We ran r2SCAN+D4 on B1 LaS (at 1 GPa) and found that its DOS within ~0.2 eV of EF is 0.539 states/eV per atom and its mean magnitude of the group velocity on the Fermi surface is 7.388 10⁵ m/s.
We ran PW91 on CaNbO2S (No. 123) and found that its DOS within ~0.2 eV of EF is 0.271 states/eV per atom.
We ran MS2 on MnCoPd3Ni3 (No. 115) and found that its DOS within ~0.2 eV of EF is 0.524 states/eV per atom, its spin polarization near the Fermi level is -44.09 % and its maximum site-projected spin moment is 3.919 μB.
We ran DFT (PBE) on WPtS4 (No. 187) (+2% biaxial strain in the (0001) plane) and found that its DOS within ~0.2 eV of EF is 0.482 states/eV per atom.
When TiTaCo6 (P4/mmm) is calculated with r2SCAN meta-GGA, the DOS within ~0.2 eV of EF is 0.759 states/eV per atom.
When MnP-type NiSi (Pnma) (+4.5% shear strain between [010] and [100]) is calculated with r2SCAN meta-GGA, the DOS within ~0.2 eV of EF is 0.243 states/eV per atom.
We ran WC on Ga2TeS (P4/mmm) (at 1 GPa) and found that its DOS within ~0.2 eV of EF is 0.321 states/eV per atom and its mean magnitude of the group velocity on the Fermi surface is 9.383 10⁵ m/s.
When TiC (No. 194) is calculated with PW91, the DOS within ~0.2 eV of EF is 0.121 states/eV per atom.